an adsorbed 1,5-COD layer on Ir(100) (1.19 nm² cell, cod: 1,5-cyclooctadiene) was studied in RPBE//rev-vdW-DF2 (remark: not checked against measurements; a forced packing, past saturation), where its E_ads per adsorbate at 4.2 nm⁻² (average, negative = bound) equals 1.60 eV.